DFT results

crystal  symmetry  case  method  remark  result
TaN(001)–amorphous Al2O3–TaN(001) junction with O added at an areal density of 4.8 nm⁻²  -  N atom (bonded to 5 Ta at 2.07 to 2.34 Å; 2.3 Å from the defect's centre; 4.0 Å into the electrode from the electrode's other outer plane) at interstitial O (3.3 Å into the electrode from the electrode's outer plane) in a stack  PBEsol ΔSCF on r²SCAN geometries  atoms' shifts narrowly missed their lab check; one small model of the interface; the stack has a lower, rebuilt form; includes a wider rearrangement of the stack  core-level N 1s binding energy (from the Fermi level, calibrated to one measured line) 397.41 eV; core-level N 1s binding-energy shift (relative to the mean line inside the electrode without the defect) -1.01 eV; initial-state part of the N 1s shift (relative to the mean line inside the electrode without the defect) -0.97 eV; final-state (screening) part of the N 1s shift (relative to the mean line inside the electrode without the defect) -0.04 eV
TaC  Fm-3m, No. 225  Sn_Ta, chemical-potential range limited by precipitation of the pure elements or by vacancies forming spontaneously, without other compounds as competing phases  optB86b-vdW on r²SCAN geometries  not checked against measurements  solution energy (Ta-rich, Sn from bulk Sn) 4.89 eV; solution energy (C-rich, Sn from bulk Sn) 4.30 eV
the reaction Ni(acac)2* → Ni(acac)* + acac* on Al/Ni-terminated NiAl(110) precovered with 7.3 CH3 per nm²  -  1.64 nm² cell, acac: acetylacetonate  r²SCAN+rVV10//rev-vdW-DF2  the same calculation in rev-vdW-DF2 missed its lab check on clean surfaces' barriers; the layer rearranges into a higher form than its reference, and a lower one may exist; getting through the layer probably has a higher barrier; DFT didn't follow the whole path  activation barrier from the adsorbed reactant 0.11 eV; energy of the transition state relative to the gas-phase reactant -1.01 eV
amorphous indium-zinc oxide (1:2 In:Zn)  -  In atom (bonded to 5 O at 2.11 to 2.17 Å), non-defective cell, melt-quench realization 3  r2SCAN meta-GGA  such values missed their lab check, which had only other elements; a learned potential made the glass  quadrupole coupling C_Q of ¹¹⁵In 213 MHz; field-gradient asymmetry η 0.52
hydroxylated w-ZnO(0001) with a bridging OH coverage of 5.6 nm⁻²  -  surface O atom (bonded to H and 2 Zn; accepting an H bond from N; 0.4 Å above the adsorbate-free surface's top heavy atom) beside intact adsorbed HNMe2, surface coverage 0.92 nm⁻²  r²SCAN+rVV10  the slab has an unscreened polarization field; a bond of the surface opens  bond length O-H 0.96 Å; bond length O-Zn 2.14 Å; hydrogen-bond length from H to its acceptor (accepted from N) 1.74 Å
rock salt AlN with Li on 16.7% of the cation sites and Ta on 16.7% of the cation sites  -  stress-free, one quasi-random Al32Li8Ta8N48 cell  DFT-LDA  the same calculation in r2SCAN+rVV10 missed its lab check  energy relative to the wurtzite phase -98.4 meV per formula unit
pristine W(110)  -  ordered monolayer of the carboxylic acid C9H18O2 (R-COOH → RCOO* + ½ H2, R = octyl), coverage 4.72 molecules nm⁻², 1 per surface cell  rev-vdW-DF2  not checked against measurements; a carboxylate has bent over, and binds through its carbon too  reaction energy per molecule (from the uncoated surface and the gas, negative if favourable) -2.81 eV; reaction energy per area (from the uncoated surface and the gas, negative if favourable) -13.3 eV/nm²
CdTe (space group F-43m) doped with 9.0×10²⁰ cm⁻³ P occupying 6.25% of the Te sublattice  -  ordered array of charge-neutral dopants, undoped lattice constants from r2SCAN+rVV10  r2SCAN meta-GGA  not checked against measurements  mean linear lattice strain if the cell were freed -0.700 %; linear lattice strain per dopant density -7.75 Å³; calculated change in the band gap from the dopants' lattice strain alone 0.068 eV
zinc-blende GaSb  F-43m  vacancy of Sb, net spin 1 μB at charge 0 and 0 μB at charge -1  HSE06 hybrid DFT  one charge is never the lowest (negative U); the same atoms are lower as another defect; one vibration describes it poorly; from an extrapolated curve; such barriers missed their lab check, and real ones can be far lower  Marcus capture barrier (electron capture at charge 0) 0.00 eV; classical capture barrier from the configuration-coordinate curves (hole capture at charge -1) 0.00 eV; Marcus capture barrier (hole capture at charge -1) 0.00 eV
Si-substituted Hf0.25Zr0.75O2 (monoclinic, P21/c) with a Si cation fraction of 6.25%  -  fully relaxed, single Zr23Hf7Si2O64 SQS  r²SCAN+rVV10  -  monoclinic angle 100.1 degrees; volume per cation site 34.91 Å³
inward diffusion of N at the Si-terminated ZrSi2(021) surface  -  axes c < a < b, the most weakly bound atom of an adsorbed layer of 9.8 N atoms/nm² (6 per cell), with the others left on the surface, from its most stable site on the surface to that up to 2.58 Å deep  r²SCAN+rVV10 on rescaled rev-vdW-DF2 geometries  not checked against measurements; the layer reconstructs the surface, and other reconstructions may be lower  overall barrier (without zero-point energy) 0.56 eV
pristine Al(111)  -  C atom (bonded to 2 C and O, and to Al of the surface) of intact adsorbed hexafluoroacetylacetone (enol), surface coverage 0.91 nm⁻²  r²SCAN ΔSCF on r²SCAN+rVV10 geometries  its lab check passed, but had no case like this  core-level C 1s binding energy (from the Fermi level, calibrated to one measured line) 286.18 eV